Q: What does DFT-r2SCAN give for Ba2SiS8O28 (P21/c)?
A: The occupation n_5p per Ba atom is 6.0, the Ba 5p-band center vs. VBM (occupied states) is -9.92 eV, the occupation n_3p per Si atom is 1.0, the Si 3p-band center vs. VBM (occupied states) is -8.60 eV, the occupation n_3p per S atom is 1.3 and the S 3p-band center vs. VBM (occupied states) is -6.57 eV.